At the r2SCAN + a Boltzmann size-effect model level, 9R Li [R-3m] ((10-10)-oriented single crystal, current in the (10-10) plane at 90° to [-12-10], completely diffuse boundary scattering at the surfaces) shows a ρ<sub>film</sub> (5 nm, 295 K) of 19.5 micro-ohm cm, a ρ<sub>film</sub> (10 nm, 295 K) of 14.3 micro-ohm cm and a ρ<sub>film</sub> (20 nm, 295 K) of 11.4 micro-ohm cm. According to r2SCAN + a Boltzmann size-effect model, rock-salt SnAs [Fm-3m] ((110) top surface, current along [1-10], single crystal with fully diffuse surfaces) (remark: not checked against measurements; its bulk resistivity comes from a calculation that missed its lab check; the phonons aren't converged) has a ρ<sub>film</sub> (5 nm, 295 K) of 25.6 micro-ohm cm, a ρ<sub>film</sub> (10 nm, 295 K) of 17.3 micro-ohm cm and a ρ<sub>film</sub> (20 nm, 295 K) of 13.0 micro-ohm cm.